When monoclinic Cd2MgC3N6(010) surface (C2/m, #12) (t_film = 5.2 Å) is calculated with DFT (PBEsol), the surface formation energy is 0.54 J/m2.
We ran MEAM (force field) on tetragonal CuNi3(100) surface (I4/mmm, #139) (t_film = 3.5 Å) and found that its surface formation energy is 1.73 J/m2.
We ran RPBE on cubic AuLa(110) surface (Pm-3m, #221) (t_film = 10.5 Å) (remark: doubtful: it includes the strain energy of another functional's geometry) and found that its surface formation energy is 0.52 J/m2.
When orthorhombic ordered SrCaSi0.5Ge0.5(100) surface (Pmn2_1, #31) (t_film = 4.9 Å) is calculated with PET-OMAD-S+D3(BJ) (machine-learned potential), the surface formation energy is 0.81 J/m2.
We ran DFT-LDA on tetragonal Co2CaP2(100) surface (I4/mmm, #139) (t_film = 5.7 Å) and found that its surface formation energy is 1.74 J/m2.
In experiments on Ge (Fd-3m), the surface energy is 1.06 J/m² ({111} implied). When hexagonal Ge(0001) surface (P6_3/mmc, #194) (t_film = 7.4 Å) is calculated with revPBE (remark: doubtful: it includes the strain energy of another functional's geometry), the surface formation energy is 0.35 J/m2.
When TiN(110) surface (t_film = 17.8 Å) is calculated with DFT (PBEsol), the surface formation energy is 3.01 J/m2.
We ran DFT (PBE) on L12 Pt3Pd(111) surface (t_film = 4.6 Å) and found that its surface formation energy is 1.50 J/m2.
We ran DFT (PBE) on trigonal AlYScN3(11-20) surface (P3m1, #156) (t_film = 9.5 Å) (remark: doubtful: it includes the strain energy of another functional's geometry) and found that its surface formation energy is 1.83 J/m2.
We ran PET-OMat-S (machine-learned potential) on rhombohedral HfBaN2(11-20) surface (R3m, #160) (t_film = 7.3 Å) and found that its surface formation energy is 0.67 J/m2.
When the (10-10) surface of Nb2CN (R-3m) (5.4 Å film) is calculated with DFT-LDA, the surface formation energy is 3.15 J/m2.
When orthorhombic ordered Mg0.6Zn0.4O(010) surface (Immm, #71) (t_film = 8.6 Å) is calculated with DFT (PBE), the surface formation energy is 0.76 J/m2.
When layered MoLiO2(11-20) surface (R-3m, #166) (t_film = 4.1 Å) is calculated with DFT (PBEsol), the surface formation energy is 1.93 J/m2.
When rhombohedral ordered Mg0.4Zn0.6S(11-20) surface (R3m, #160) (t_film = 7.7 Å) is calculated with PET-OMAD-S (machine-learned potential), the surface formation energy is 0.50 J/m2.
We ran AM05 on orthorhombic PtF4(110) surface (Fdd2, #43) (t_film = 13.5 Å) (remark: doubtful: it includes the strain energy of another functional's geometry) and found that its surface formation energy is 0.71 J/m2.
When orthorhombic NiPdGeSi(010) surface (Pmc2_1, #26) (t_film = 17.7 Å) is calculated with DFT (PBEsol), the surface formation energy is 1.85 J/m2.